[PBE0] C15 YIr2 (Fd-3m): lattice constant a = 7.517 Å; vs measured: a = 7.518 Å (C15)